HSE run on ScGaO3 (space group C2/m) finished: wavenumber of the strongest Raman band above 50 cm⁻¹ at the HSE06 level = 437 1/cm, Raman scattering efficiency of the strongest peak above 50 cm⁻¹ (HSE06) = 39.5 10⁻⁹ per cm and steradian, HSE06 Raman efficiency summed over all non-longitudinal modes above 50 cm⁻¹ = 170.9 10⁻⁹ per cm and steradian, HSE06 area fraction of the strongest peak in the Raman spectrum = 23 %, maximum phonon frequency ω_max at Γ (HSE06, no NAC) = 749 1/cm
HSE run on Y2O2(O2) (space group #12) finished: wavenumber of the strongest Raman band above 50 cm⁻¹ at the HSE06 level = 989 1/cm, Raman scattering efficiency of the strongest peak above 50 cm⁻¹ (HSE06) = 170.7 10⁻⁹ per cm and steradian, HSE06 Raman efficiency summed over all non-longitudinal modes above 50 cm⁻¹ = 432.0 10⁻⁹ per cm and steradian, HSE06 area fraction of the strongest peak in the Raman spectrum = 40 %, maximum phonon frequency ω_max at Γ (HSE06, no NAC) = 989 1/cm
HSE run on ZnAl2GeN4 (space group I-42m) finished: wavenumber of the strongest Raman band above 50 cm⁻¹ at the HSE06 level = 761 1/cm, Raman scattering efficiency of the strongest peak above 50 cm⁻¹ (HSE06) = 66.7 10⁻⁹ per cm and steradian, HSE06 Raman efficiency summed over all non-longitudinal modes above 50 cm⁻¹ = 139.2 10⁻⁹ per cm and steradian, HSE06 area fraction of the strongest peak in the Raman spectrum = 48 %, maximum phonon frequency ω_max at Γ (HSE06, no NAC) = 761 1/cm
HSE run on Er4O4S3 (space group #38) finished: wavenumber of the strongest Raman band above 50 cm⁻¹ at the HSE06 level = 444 1/cm, Raman scattering efficiency of the strongest peak above 50 cm⁻¹ (HSE06) = 9865.8 10⁻⁹ per cm and steradian, HSE06 Raman efficiency summed over all non-longitudinal modes above 50 cm⁻¹ = 11845.6 10⁻⁹ per cm and steradian, HSE06 area fraction of the strongest peak in the Raman spectrum = 83 %, maximum phonon frequency ω_max at Γ (HSE06, no NAC) = 579 1/cm